Calculated properties

- elementary step RuOF4* → RuOF3* + F* on Zn-covered Ru(0001) with 15.7 preadsorbed Zn atoms per nm², periodic surface cell of 1.02 square nanometres: harmonic transition-state theory on optB88-vdW//rev-vdW-DF2 (remark: the same calculation in rev-vdW-DF2 missed its lab check on clean surfaces' barriers; an adsorbed state may be short-lived; the barrier may be far too high, as the path may not begin at the reactant's lowest pose; may be too fast, as any rise to the separated fragments isn't counted) lg(k_fwd/s⁻¹) at 200 °C 7.7, lg(k_fwd/s⁻¹) at 300 °C 8.5, lg(k_fwd/s⁻¹) at 400 °C 9.1
- reaction MoO2(acac)2* + H* → MoO2(acac)* + Hacac* on Mo(111), Hacac: acetylacetone (enol), acac: acetylacetonate: harmonic transition-state theory on r2SCAN+rVV10//rev-vdW-DF2 (remark: the same calculation in rev-vdW-DF2 missed its lab check on barriers; probably too high; only an estimate, as no saddle converged) lg(kf/s⁻¹) at 200 °C, site-normalised, unit coverages 3.2, lg(kf/s⁻¹) at 300 °C, site-normalised, unit coverages 5.3, lg(kf/s⁻¹) at 400 °C, site-normalised, unit coverages 6.8, log10 kb (s⁻¹ per site, unit coverages) at 300 °C 5.3
- dissociation of adsorbed Rh(CF3C(O)CC(CF3)O)(CO)2 into adsorbed Rh(CO)2 and adsorbed CF3C(O)CC(CF3)O on Rh(111): harmonic transition-state theory on rev-vdW-DF2 (remark: this method missed its lab check on barriers; the saddle has no imaginary mode on a rigid slab; the barrier may be far too high, as the path may not begin at the reactant's lowest pose) lg(k_fwd/s⁻¹) at 200 °C 9.0, lg(k_fwd/s⁻¹) at 300 °C 9.6, lg(k_fwd/s⁻¹) at 400 °C 10.1
- conversion of adsorbed Ir(CH2CHCH2)(CO)3 and adsorbed oxygen into adsorbed Ir(CH2CHCH2)(CO)2 and adsorbed CO2 on Ir(211): harmonic transition-state theory on RPBE//rev-vdW-DF2 lg(kf/s⁻¹) at 200 °C, site-normalised, unit coverages -0.3, lg(kf/s⁻¹) at 300 °C, site-normalised, unit coverages 1.9, lg(kf/s⁻¹) at 400 °C, site-normalised, unit coverages 3.4, log10 kb (s⁻¹ per site, unit coverages) at 300 °C -11.6
- SiBrI2* dissociation to SiI2* and Br* on Mo/Si-terminated t-MoSi2(110): harmonic transition-state theory on rev-vdW-DF2 (remark: this method missed its lab check on barriers) lg(k_fwd/s⁻¹) at 200 °C 9.0, lg(k_fwd/s⁻¹) at 300 °C 9.6, lg(k_fwd/s⁻¹) at 400 °C 10.0, log10 kb (s⁻¹ per site, unit coverages) at 300 °C 8.1
- Zr(C2H4)I3* → ZrI3* + C2H4* step on Al-terminated D0₂₃ ZrAl3(110): harmonic transition-state theory on rev-vdW-DF2 (remark: this method missed its lab check on barriers; no saddle was found on the path) lg(k_fwd/s⁻¹) at 200 °C 7.3, lg(k_fwd/s⁻¹) at 300 °C 8.5, lg(k_fwd/s⁻¹) at 400 °C 9.4, log10 kb (s⁻¹ per site, unit coverages) at 300 °C 10.9
- reaction Ni(CH2CHCH)(Cp)* → Ni(Cp)* + CH2CHCH* on Al-terminated NiAl(100): harmonic transition-state theory on optB88-vdW//rev-vdW-DF2 (remark: the same calculation in rev-vdW-DF2 missed its lab check on barriers; an earlier saddle may be higher) lg(k_fwd/s⁻¹) at 200 °C 12.1, lg(k_fwd/s⁻¹) at 300 °C 12.4, lg(k_fwd/s⁻¹) at 400 °C 12.6, log10 kb (s⁻¹ per site, unit coverages) at 300 °C 3.7
- HCN* → CN* + H* on Si-terminated Mo3Si(110) with 17.7 Si/nm² preadsorbed, periodic surface cell of 1.35 square nanometres: harmonic transition-state theory on RPBE//rev-vdW-DF2 (remark: the surface itself rearranges; the search may have missed a lower arrangement of the layer; the saddle is mainly another motion than the bond's breaking) lg(k_fwd/s⁻¹) at 200 °C 2.7, lg(k_fwd/s⁻¹) at 300 °C 4.9, lg(k_fwd/s⁻¹) at 400 °C 6.4, log10 γ at 300 °C, γ = reaction probability per gas-surface collision -7.3